Calculated properties

Compound  Symmetry  Case  Theory  Remark  Electron effective mass [m_e]
CsClF6  R-3m  -  SG4  doubtful  2.49
Hf₂N₄Zr  Cmcm  -  mTASK  -  0.40
Bi5SbSe3Te6  Cm  -  r²SCAN+D3(BJ)  -  0.13
SiGeS4  P21  -  r²SCAN+D3(BJ)  -  0.97
InGaSSe  Pmn21  -  PBEsol  -  0.24
CdFO₂Sb  P2₁/m  -  r²SCAN+D3(BJ)  -  1.18
Br₂Ge₂O₂Zn  P-1  -  r²SCAN+rVV10  -  0.45
Br₂CsF₂Rb  Cmcm  -  mBEEF  -  1.62
BaCuO₄  P-1  -  WC  doubtful  2.74
PtS₂Se₂Sn  C2/m  -  r²SCAN+D3(BJ)  -  0.77
BiSbSeTe₂  Cm  -  rev-vdW-DF2  doubtful: the gap is so narrow that the bands may be inverted  0.13
Cd3ZnTe2Se2  C2  -  rMS-RPBEl  -  0.08
B₅N₄P  I-4  -  r2SCAN  doubtful  0.36
Bi₄Sb₂Se₄Te₅  Cm  -  r²SCAN+rVV10  -  0.17
Se₂Zr  P6₃mc  ultrathin sheet, 1 layer thick  r²SCAN+rVV10  -  0.40
Cd₄SSeTe₂  Cm  -  LAK  -  0.12